r2SCAN+rVV10 on rev-vdW-DF2 geometries run on bare Al(111) surface, ordered monolayer of the alcohol C10H5F17O (R-OH → RO* + ½ H2, R = 1H,1H,2H,2H-perfluorodecyl), molecules packed at 2.42 per nm², 1 to a cell (remark: not checked against measurements) finished: bare-surface work function Φ0 = 4.16 eV